Q: What does r²SCAN+rVV10 give for a cluster of 4 Al atoms on adsorbate-free Si(100) in the p(2×2) buckled-dimer reconstruction (energetically preferred flat adsorption geometry)?
A: The net Bader charge on the cluster is 3.93 e.